{"formula": "K₃CeY₃Se₈", "sg": "R-3m", "xc": "r2SCAN+rVV10 shifted to the HSE06 gap", "calculated offset of the absorption onset above the band gap [eV]": 0.41, "direct absorption edge (α = 10 μm⁻¹) [eV]": 2.61, "direct contribution to the absorption coefficient at 589 nm [per μm]": 0.026, "η_max of an ideal 0.5 μm thick solar cell (direct transitions only) [%]": 12.8}
{"formula": "Ba2CeAg5S6", "sg": "C2/m", "xc": "r2SCAN shifted to the HSE06 gap", "calculated offset of the absorption onset above the band gap [eV]": 1.29, "direct absorption edge (α = 10 μm⁻¹) [eV]": 4.18, "direct contribution to the absorption coefficient at 589 nm [per μm]": 0.00, "η_max of an ideal 0.5 μm thick solar cell (direct transitions only) [%]": 2.9}
{"formula": "RbLiZrS₃", "sg": "Cmcm", "xc": "r2SCAN shifted to the HSE06 gap", "calculated offset of the absorption onset above the band gap [eV]": 0.27, "direct absorption edge (α = 10 μm⁻¹) [eV]": 2.87, "direct contribution to the absorption coefficient at 589 nm [per μm]": 0.00, "η_max of an ideal 0.5 μm thick solar cell (direct transitions only) [%]": 11.4}
{"formula": "Hg₄SiSe₆", "sg": "Cc", "xc": "r2SCAN+rVV10 shifted to the HSE06 gap", "calculated offset of the absorption onset above the band gap [eV]": 0.05, "direct absorption edge (α = 10 μm⁻¹) [eV]": 2.30, "direct contribution to the absorption coefficient at 589 nm [per μm]": 8.5, "η_max of an ideal 0.5 μm thick solar cell (direct transitions only) [%]": 23.0}
{"formula": "K₃LiCe₃S₈", "sg": "R-3m", "xc": "r2SCAN+rVV10 shifted to the HSE06 gap", "calculated offset of the absorption onset above the band gap [eV]": 0.15, "direct absorption edge (α = 10 μm⁻¹) [eV]": 2.54, "direct contribution to the absorption coefficient at 589 nm [per μm]": 3.5, "η_max of an ideal 0.5 μm thick solar cell (direct transitions only) [%]": 20.2}
{"formula": "HgCd₂Se₂S", "sg": "Cmc2₁", "xc": "r2SCAN+rVV10 shifted to the HSE06 gap", "calculated offset of the absorption onset above the band gap [eV]": 0.05, "direct absorption edge (α = 10 μm⁻¹) [eV]": 2.63, "direct contribution to the absorption coefficient at 589 nm [per μm]": 7.3, "η_max of an ideal 0.5 μm thick solar cell (direct transitions only) [%]": 31.6}
{"formula": "CaLaSbTe", "sg": "R3m", "xc": "r2SCAN+rVV10 shifted to the HSE06 gap", "calculated offset of the absorption onset above the band gap [eV]": 0.71, "direct absorption edge (α = 10 μm⁻¹) [eV]": 1.73, "direct contribution to the absorption coefficient at 589 nm [per μm]": 20, "η_max of an ideal 0.5 μm thick solar cell (direct transitions only) [%]": 13.1}
{"formula": "FrAlPo₂", "sg": "C2/c", "xc": "r2SCAN shifted to the HSE06 gap + spin-orbit coupling", "calculated offset of the absorption onset above the band gap [eV]": 0.20, "direct absorption edge (α = 10 μm⁻¹) [eV]": 2.38, "direct contribution to the absorption coefficient at 589 nm [per μm]": 3.7, "η_max of an ideal 0.5 μm thick solar cell (direct transitions only) [%]": 22.8}
{"formula": "Gd₂SiBr₂", "sg": "P-3m1", "xc": "r2SCAN+rVV10 shifted to the HSE06 gap", "calculated offset of the absorption onset above the band gap [eV]": 0.30, "direct absorption edge (α = 10 μm⁻¹) [eV]": 0.75, "direct contribution to the absorption coefficient at 589 nm [per μm]": 19, "η_max of an ideal 0.5 μm thick solar cell (direct transitions only) [%]": 6.8}
{"formula": "ZnAt₂", "sg": "P4₂/nmc", "xc": "r2SCAN shifted to the HSE06 gap + spin-orbit coupling", "calculated offset of the absorption onset above the band gap [eV]": 0.11, "direct absorption edge (α = 10 μm⁻¹) [eV]": 2.63, "direct contribution to the absorption coefficient at 589 nm [per μm]": 5.5, "η_max of an ideal 0.5 μm thick solar cell (direct transitions only) [%]": 29.6}
{"formula": "BaMg₂Se₃", "sg": "Immm", "xc": "r2SCAN+rVV10 shifted to the HSE06 gap", "calculated offset of the absorption onset above the band gap [eV]": 0.75, "direct absorption edge (α = 10 μm⁻¹) [eV]": 3.83, "direct contribution to the absorption coefficient at 589 nm [per μm]": 0.00, "η_max of an ideal 0.5 μm thick solar cell (direct transitions only) [%]": 3.3}
{"formula": "BaMn₂FeSi₂O₉", "sg": "C2", "xc": "r2SCAN+U shifted to the HSE06 gap", "calculated offset of the absorption onset above the band gap [eV]": 0.16, "direct absorption edge (α = 10 μm⁻¹) [eV]": 3.44, "direct contribution to the absorption coefficient at 589 nm [per μm]": 0.00, "η_max of an ideal 0.5 μm thick solar cell (direct transitions only) [%]": 14.6}
{"formula": "ordered Ba₀.₈Ca₀.₂H₂", "sg": "R-3m", "xc": "r2SCAN shifted to the HSE06 gap", "calculated offset of the absorption onset above the band gap [eV]": 1.51, "direct absorption edge (α = 10 μm⁻¹) [eV]": 4.16, "direct contribution to the absorption coefficient at 589 nm [per μm]": 0.00, "η_max of an ideal 0.5 μm thick solar cell (direct transitions only) [%]": 1.4}
{"formula": "Na₂AgPdCl₆", "sg": "P1", "xc": "r2SCAN shifted to the HSE06 gap", "calculated offset of the absorption onset above the band gap [eV]": 0.22, "direct absorption edge (α = 10 μm⁻¹) [eV]": 1.51, "direct contribution to the absorption coefficient at 589 nm [per μm]": 37, "η_max of an ideal 0.5 μm thick solar cell (direct transitions only) [%]": 24.6}
{"formula": "CaLaON", "sg": "Pmma", "xc": "r2SCAN shifted to the HSE06 gap", "calculated offset of the absorption onset above the band gap [eV]": 0.12, "direct absorption edge (α = 10 μm⁻¹) [eV]": 3.57, "direct contribution to the absorption coefficient at 589 nm [per μm]": 0.00, "η_max of an ideal 0.5 μm thick solar cell (direct transitions only) [%]": 11.1}
{"formula": "RbGe₂VCl₈", "sg": "P-1", "xc": "r2SCAN+U+rVV10 shifted to the HSE06 gap", "calculated offset of the absorption onset above the band gap [eV]": 0.22, "direct absorption edge (α = 10 μm⁻¹) [eV]": 4.18, "direct contribution to the absorption coefficient at 589 nm [per μm]": 0.00, "η_max of an ideal 0.5 μm thick solar cell (direct transitions only) [%]": 9.2}
{"formula": "C26H34N8NiO6S2", "sg": "P-1", "xc": "r2SCAN+rVV10 shifted to the HSE06 gap", "calculated offset of the absorption onset above the band gap [eV]": 0.04, "direct absorption edge (α = 10 μm⁻¹) [eV]": 3.19, "direct contribution to the absorption coefficient at 589 nm [per μm]": 0.00, "η_max of an ideal 0.5 μm thick solar cell (direct transitions only) [%]": 5.0}
{"formula": "Ba₄BiPO", "sg": "I4mm", "xc": "r2SCAN+rVV10 shifted to the HSE06 gap", "calculated offset of the absorption onset above the band gap [eV]": 0.03, "direct absorption edge (α = 10 μm⁻¹) [eV]": 2.19, "direct contribution to the absorption coefficient at 589 nm [per μm]": 7.6, "η_max of an ideal 0.5 μm thick solar cell (direct transitions only) [%]": 31.6}
{"formula": "AuBr₂", "sg": "P-1", "xc": "r2SCAN+rVV10 shifted to the HSE06 gap", "calculated offset of the absorption onset above the band gap [eV]": 0.32, "direct absorption edge (α = 10 μm⁻¹) [eV]": 1.49, "direct contribution to the absorption coefficient at 589 nm [per μm]": 32, "η_max of an ideal 0.5 μm thick solar cell (direct transitions only) [%]": 23.5}
{"formula": "NpO₂Cl₂", "sg": "Pnma", "xc": "r2SCAN shifted to the HSE06 gap", "calculated offset of the absorption onset above the band gap [eV]": 0.03, "direct absorption edge (α = 10 μm⁻¹) [eV]": 3.14, "direct contribution to the absorption coefficient at 589 nm [per μm]": 0.00, "η_max of an ideal 0.5 μm thick solar cell (direct transitions only) [%]": 5.5}
{"formula": "RbMoF6", "sg": "Immm", "xc": "r2SCAN+U shifted to the HSE06 gap", "calculated offset of the absorption onset above the band gap [eV]": 3.55, "direct absorption edge (α = 10 μm⁻¹) [eV]": 5.81, "direct contribution to the absorption coefficient at 589 nm [per μm]": 0.00, "η_max of an ideal 0.5 μm thick solar cell (direct transitions only) [%]": 0.5}
{"formula": "Mn₄SiO₇", "sg": "P6₃", "xc": "r2SCAN+U shifted to the HSE06 gap", "calculated offset of the absorption onset above the band gap [eV]": 0.02, "direct absorption edge (α = 10 μm⁻¹) [eV]": 2.45, "direct contribution to the absorption coefficient at 589 nm [per μm]": 0.00, "η_max of an ideal 0.5 μm thick solar cell (direct transitions only) [%]": 13.4}
{"formula": "HgTe", "sg": "Pnma", "xc": "r2SCAN+rVV10 shifted to the HSE06 gap", "calculated offset of the absorption onset above the band gap [eV]": 0.21, "direct absorption edge (α = 10 μm⁻¹) [eV]": 1.66, "direct contribution to the absorption coefficient at 589 nm [per μm]": 22, "η_max of an ideal 0.5 μm thick solar cell (direct transitions only) [%]": 21.5}
{"formula": "La2ZnIrO6", "sg": "P21/c", "xc": "r2SCAN shifted to the HSE06 gap", "calculated offset of the absorption onset above the band gap [eV]": 0.04, "direct absorption edge (α = 10 μm⁻¹) [eV]": 1.57, "direct contribution to the absorption coefficient at 589 nm [per μm]": 2.9, "η_max of an ideal 0.5 μm thick solar cell (direct transitions only) [%]": 21.6}